Q: What does HSE06 (relaxed in HSE06) give for F occupying the oxygen site in amorphous 1:1:2 In-Ga-Zn oxide (O site, d(O–Zn) = 1.94, 2.00 Å, d(O–In) = 2.12 Å and d(O–Ga) = 2.14 Å in the defect-free cell) (remark: a learned potential made the glass; not checked against measurements; one site in one model; includes a lasting rearrangement of the glass)?
A: The Fermi level, counted upwards from the conduction band minimum, at which the ion takes two electrons and parts into a neutral O vacancy and a distant ion (charge +1) is 0.24 eV.

Task: estimate the r2SCAN+rVV10 result for one F atom on freestanding graphene bearing a divacancy whose 4 pore-rim carbon atoms have been exchanged for O (remark: not checked against measurements; roughly relaxed, and needn't be a minimum or a saddle).
Answer: energy relative to the free atom held at the neck of the widest channel 1.64 eV

Task: estimate the rev-vdW-DF2//r2SCAN+rVV10 result for a neutral Be atom on In's site in clean (2×2)-reconstructed InN(0001) with indium adatoms (1.30 nm² surface cell) (remark: r2SCAN+rVV10 missed its lab check; its electronic state is in doubt; the polar slab has an unscreened field; the reference's carrier lies at the surface, so it depends on that one's depth).
Answer: segregation energy from the fifth atomic layer to an adatom-bearing site in the top atomic layer (negative if favorable) -1.09 eV, segregation energy from the fifth atomic layer to a threefold site in the top atomic layer (negative if favorable) -1.07 eV and total-energy difference E_3 − E_5 for segregation from the fifth to the third atomic layer -0.23 eV

Q: What does r2SCAN give for an In atom (bonded to 5 O; to 6 O without the defect; 2.60 Å from the defect) at interstitial H (charge +1; as a hydroxyl; nearest metals Ga at 2.6 Å, In at 2.6 Å, In at 2.8 Å, In at 3.0 Å and In at 3.3 Å) in non-crystalline In–Ga–Zn oxide with [In]:[Ga]:[Zn] = 4:1:1 (remark: such values missed their lab check, which had only other elements; a learned potential made the glass; the structure isn't a minimum in HSE06; includes a lasting rearrangement of the glass)?
A: The ¹¹⁵In NQCC (C_Q) is -126 MHz and the EFG asymmetry parameter η is 0.17.

Q: What does r2SCAN give for a substitutional S impurity adjacent to H in an interstitial position (S(C)–H(i)) in diamond (C) (charge -1, Cs symmetry, local vibrational mode: the 3rd highest of 3, a bend or wag of H across its bond to S)?
A: The harmonic frequency ω is 1702 1/cm.

Q: What does r2SCAN ΔSCF on HSE06 geometries give for an O atom (bonded to 1 H at 0.99 Å and 3 Hf at 2.14 to 2.40 Å; bonded to the added H; 2.6 Å into the amorphous HfO2 from the interface) at interstitial H (charge +1; 1.8 Å into the amorphous HfO2 from the interface) in a stack of amorphous HfO2 film on amorphous InGaZn4O7 (remark: atoms' shifts narrowly missed their lab check; one small model of the interface)?
A: The O 1s BE shift (reference: mean peak position inside the amorphous HfO2, defect absent) is 1.84 eV.

Q: What does HSE06 on r2SCAN+rVV10 geometries give for wurtzite ZnO with Cd on 8.33% of the cation sites ((0001) film at +1% biaxial strain, one quasi-random Zn44Cd4O48 cell, lowest unconstrained path found for polarization reversal in 48 formula units)?
A: The calculated energy band gap (at the transition state) is 2.4 eV.

Task: estimate the RPBE on r2SCAN geometries result for vacancy-mediated vanadium diffusion in TiSi2 (Cmcm) (replacing titanium, paired with a titanium vacancy, with a < c < b) (remark: not checked against measurements).
Answer: solute–vacancy binding enthalpy at 0 K (positive when the pair is bound) 0.12 eV

Task: estimate the TASK result for H_i point defect near the interface of a-Al2O3 on a-SiO2 (site in a-SiO2 at 0.7 Å from interface no. 1, bound to 1 O in the +1 state and to 2 Al in the -1 state) (remark: one site in one model; its depth differs with its charge; the same calculation in HSE06 missed its lab check).
Answer: (+1/-1) charge transition level above the VBM of amorphous Al2O3 2.85 eV

Q: What does HSE06 on r2SCAN geometries give for an O atom (bonded to 2 Ga and 1 Zn; 2.87 Å from the defect) at interstitial H (charge -1; as H on metal; nearest metals In at 1.8 Å, In at 2.2 Å, Zn at 2.4 Å, Ga at 3.1 Å and Ga at 3.3 Å) in non-crystalline InGaZnO4 (remark: such values missed their lab check; a learned potential made the glass; usually not the lowest form at this charge; includes a lasting rearrangement of the glass)?
A: The ¹⁷O quadrupolar coupling constant C_Q is 6.09 MHz.

Task: estimate the PBEsol result for the band of the N-C stretch of CH2 bonded to C and N (mixed with the N-C stretch of CH3 bonded to N; 3 modes per cell) at the reacting site after the step Si-H* + Hf(NEtMe)4 → Si-Hf(NEtMe)3* + HNEtMe on H-terminated Si(111) (one H per surface Si atom) (cell area 1.2 nm²) (remark: not checked against measurements; the product may have lower forms; rough, from few k-points).
Answer: infrared intensity per cell, sum of the two in-plane polarizations 86 km/mol

Task: estimate the r2SCAN with semicore states result for a Zn atom (bonded to 5 O at 1.95 to 2.22 Å) in non-crystalline In–Ga–Zn oxide with [In]:[Ga]:[Zn] = 1:4:1 (pristine structure from quench run 4) (remark: such values missed their lab check; a learned potential made the glass).
Answer: ⁶⁷Zn quadrupolar coupling constant C_Q 21.3 MHz

Q: What does r2SCAN give for Ti-for-Al substitution in the amorphous Al2O3 layer of an Ru(0001)-electrode stack (d = 2.3 Å from the electrode's outermost plane, interface 1, 3 O + 2 Ru coordination, 10.5×10¹³ cm^-2) (remark: one site in one model; not checked against measurements)?
A: The formation energy at the electrode's Fermi level (against hcp Ti and fcc Al) is 0.12 eV.

Task: estimate the PBE0-D3(BJ)//ωB97X-D3(BJ) result for the gas-phase protolysis Ru(MeCp)2 + CH3OH → Ru(CH3O)(MeCp) + MeCpH (MeCpH: 1-methylcyclopentadiene) (remark: the same calculation in ωB97M-V missed its lab check on activation energies; the saddle lies below the separated products).
Answer: ΔH‡(298 K) relative to separated reactants on the singlet surface 187.0 kJ mol⁻¹

Q: What does HSE06 give for Ca incorporated on the Y sublattice adjacent to H in an interstitial position (Ca(Y)–H(i)) in bixbyite Y2O3 (ground-state structure at each charge state q) (remark: the supercell may bias an open shell's anisotropy; its two charges lie on unlike sites or axes; not checked against measurements)?
A: The thermodynamic transition level ε(+1/0) relative to the valence band maximum at a hydrostatic volumetric strain of -1.5% is 0.358 eV, the thermodynamic transition level ε(+1/0) relative to the valence band maximum at a hydrostatic volumetric strain of +1.5% is 0.407 eV, the charge transition level ε(+1/0) relative to the VBM at -2% biaxial strain in the (001) plane, most favorable defect orientation is 0.442 eV, the charge transition level ε(+1/0) relative to the VBM at +2% biaxial strain in the (001) plane, most favorable defect orientation is 0.397 eV, the defect level E(+1/0) − E_v in the most stable orientation, uniaxially stressed along [110] to -1% strain is 0.389 eV and the defect level E(+1/0) − E_v in the most stable orientation, uniaxially stressed along [110] to +1% strain is 0.388 eV.

Q: What does RPBE//r2SCAN+rVV10 give for the removal of one surface atom as WF6(g) on F-covered W(100) at a coverage of 10.0 F atoms/nm², starting from the clean surface (0.80 nm² surface cell) (remark: not checked against measurements; an upper bound; r2SCAN+rVV10's magnetism here may be an artefact)?
A: The removal energy at the easiest site found, with any ligands taken from the surface is 6.96 eV.

Task: estimate the HSE06 result for Sr incorporated on the Zr sublattice adjacent to Ta incorporated on the Zr sublattice (Sr(Zr)–Ta(Zr)) in monoclinic ZrO2 (P21/c) (charge 0, spin 1/2, about C1 symmetry, nucleus: Zr with 7 O at 2.04 to 2.31 Å, 3.91 Å from the atom with the most spin) (remark: this charge is never the stable one; the sign means little, as η is near 1).
Answer: quadrupole interaction constant eQV_zz/h for zirconium-91 23.3 MHz and EFG asymmetry parameter η 0.99

Task: estimate the r2SCAN+rVV10 result for the band of the rock of NH2 bonded to Hf (one mode per cell) at the reacting site before the step N-HfCl(NH2)2* + NH3 → N-Hf(NH2)3* + HCl (earlier: HfCl4 binds at N-H and loses Cl as HCl, then NH3 replaces the grafted group's Cl with NH2, releasing HCl (twice)) on (0001) face of beta-Si3N4 carrying 6.0 NH2 sites and 6.0 NH sites per nm² (cell area 1.5 nm²) (remark: less sure, as it couples to atoms that were held).
Answer: contribution of the assigned motion to the band 53 %

Task: estimate the r2SCAN result for Ag incorporated on the Ga sublattice (Ag(Ga)) in GaP (defect charge of -2) (remark: such values missed their lab check, which had only other elements; one k-point can split like atoms by about 0.3 eV).
Answer: initial-state contribution to the P 2p XPS binding-energy shift from the pristine crystal, averaged over 4 atoms 2.4 Å from the defect centre -1.16 eV and initial-state contribution to the Ga 2p XPS binding-energy shift from the pristine crystal, averaged over 11 atoms 3.8 Å from the defect centre -0.71 eV

Q: What does PBEsol give for zinc at the Σ7 (0001) twist grain boundary in hexagonal close-packed ruthenium (solute coverage of one atom per 1.33 nm²) (remark: only its sign in r2SCAN was checked against measurements)?
A: The ΔW_sep per solute atom (Rice-Wang), solute at the most stable site of either fracture surface, negative for embrittlement is -0.73 eV.

Task: estimate the PBE0-D3(BJ)/SMD//B3LYP-D4 with no outer waters result for the aqueous conversion of [Ba(C2H6O7P2)(H2O)7] (tricapped trigonal prismatic, singlet, ligand bound by 2 phosphoryl O, protonated at alcohol O and phosphoryl O ×2) to [Ba(C2H6O7P2)(H2O)6] (capped square antiprismatic, singlet, ligand bound by 1 alcohol OH and 2 phosphoryl O, protonated at coordinated alcohol O and phosphoryl O ×2) (balanced by liquid water; ligand, in any protonation state: 1-hydroxyethane-1,1-diphosphonate) (remark: not checked against measurements).
Answer: standard Gibbs energy difference (products − reactants) at 25 °C -2.6 kJ mol⁻¹

Task: estimate the harmonic transition-state theory on RPBE//rev-vdW-DF2 result for CH3N(ads) → CH3(ads) + N(ads) on RuAl(110) with mixed Al/Ru termination.
Answer: log10 of the forward rate coefficient in s⁻¹ at 200 °C -2.4, log10 of the forward rate coefficient in s⁻¹ at 300 °C 0.3, log10 of the forward rate coefficient in s⁻¹ at 400 °C 2.3 and log₁₀(k_−1/s⁻¹), reverse step, per site with θ = 1 for each reacting adsorbate, T = 300 °C 0.6

Task: estimate the HSE06 result for a B-site vacancy (V(B)) in h-BN (at the measured lattice, charge 0, spin 1/2, about C2v symmetry, nucleus: N with 3 B at 1.45 to 1.46 Å, 4.42 Å from the atom with the most spin, mean of 2 alike) (remark: may be spin-contaminated).
Answer: p-projected spin magnetization within the atom's PAW sphere -0.031 electrons

Q: What does r2SCAN give for an excess oxygen atom in a-W2C (in one cell, at the highest saddle of the easiest endless path, with nearby atoms W 1.95, W 1.99, W 2.07, W 2.38, W 2.47 Å away, without zero-point energy) (remark: not checked against measurements; for H in metallic glasses such barriers are mostly above the measured ones; a learned potential made the glass)?
A: The diffusion energy barrier is 2.78 eV.

Task: estimate the r2SCAN result for Li incorporated on the Ga sublattice adjacent to F in an interstitial position (Li(Ga)–F(i)) in GaN (overall spin moment 0 μB when the defect charge is -1, 1 μB when it is -2) (remark: a lower electronic state was found; one vibration describes it poorly; such values missed their lab check).
Answer: dimensionless Huang–Rhys coupling constant S for the defect relaxing in charge state -1 from its charge -2 geometry 48, energy of the effective phonon mode at charge -1, 1D configuration coordinate for the -1/-2 transition 25 meV and energy of the effective phonon mode at charge -2, 1D configuration coordinate for the -1/-2 transition 36 meV

Q: What does r2SCAN+rVV10 give for a free-standing (110) slab of nonpolar orthorhombic (Pbcn) Hf0.5Zr0.5O2 with 4 cation layers (orientation given in the axes of a 5.0 × 5.7 × 5.2 Å cell, Hf planes alternating with Zr planes, 3 H2O per surface, in-plane cell area 39 Å²) (remark: not checked against measurements; it may have no barrier to the lower form; only metastable)?
A: The surface stress along the 5.21 Å cell edge (tensile positive) is 0.69 N/m, the tension-positive surface stress at right angles to the cell's 5.21 Å side is 1.06 N/m and the magnitude of the surface stress f_xy (x along the 5.21 Å cell edge) is 0.12 N/m.

Q: What does transition-state theory on r2SCAN+rVV10 give for the reaction O-Si(OEt)3* + H2O → O-Si(OH)(OEt)2* + EtOH (co-reactant's ligand exchange; following O-H* + Si(OEt)4 → O-Si(OEt)3* + EtOH; the grafted Si is bonded to one O of the surface) on α-cristobalite SiO2(101) terminated by 4.9 non-geminal single silanol groups per nm² (1.63 nm² surface cell) (remark: this method missed its lab check on barriers; a higher saddle may lie on the way)?
A: The log10(k/s⁻¹) from the adsorbed state at 300 °C is 1.6 and the log10(k/s⁻¹) from the adsorbed state at 400 °C is 3.0.

Task: estimate the r2SCAN result for O at a vacancy of Au near Au on Al's site in AuAl (P21/m) (replacing one 2e Al atom whose nearest neighbor is Au at 2.61 Å, cell with β = 92°) (remark: may depend on the cell's size).
Answer: relaxation volume in a 240-site supercell 0.8 Å^3, nearest defect atom–Al distance 1.78 angstrom and Q_Bader(O), defect atom -1.81 e

Task: estimate the r2SCAN+rVV10//rev-vdW-DF2 result for the reaction H2* → 2 H* on Si-terminated IrSi(011) (axes b < a < c) precovered with 12.7 H per nm² (surface cell area 1.57 nm²) (remark: the same calculation in rev-vdW-DF2 missed its lab check on clean surfaces' barriers; DFT didn't follow the whole path).
Answer: transition-state energy relative to the adsorbed reactant 0.10 eV, reverse reaction barrier with respect to separately adsorbed products 0.75 eV and apparent activation barrier, referenced to the gas-phase reactant 0.03 eV

Task: estimate the DD-PBE0 on HSE06 geometries result for Cu incorporated on the Ge sublattice (Cu(Ge)) in rutile GeO2 (P42/mnm) (charge -2, spin 1/2, about C2h symmetry, nucleus: O with 2 Ge at 1.79 Å and 1 Cu at 2.05 Å, 2.05 Å from the atom with the most spin, mean of 2 alike).
Answer: isotropic ¹⁷O hyperfine constant A_iso -2.32 MHz, anisotropic ¹⁷O hyperfine coupling constant b (A∥ = a + 2b) -1.72 MHz, oxygen-17 quadrupole coupling constant (QCC) 6.96 MHz and site spin magnetisation (Voronoi-cell integration) 0.002 electrons

Task: estimate the r2SCAN result for an O atom (bonded to 4 In; to 5 In without the defect; 3.66 Å from the defect) at an O vacancy holding one H (charge +1; as H on metal; the missing O was bonded to 3 In and 1 Ga; nearest metals In at 2.5 Å, In at 2.5 Å, In at 2.7 Å, Ga at 2.7 Å and In at 3.0 Å) in indium gallium oxide (amorphous, 1 In per 1 Ga) (remark: such values missed their lab check; a learned potential made the glass; includes a lasting rearrangement of the glass).
Answer: ¹⁷O quadrupolar coupling constant C_Q -1.67 MHz and EFG asymmetry parameter η 0.71

Task: estimate the RPBE on r2SCAN geometries result for vacancy-mediated Sb diffusion in OsAl (Pm-3m) (on the Os sublattice, in a pair with one Os vacancy) (remark: the same calculation in r2SCAN missed its lab check; an upper bound).
Answer: Q at fixed vacancy concentration 2.68 eV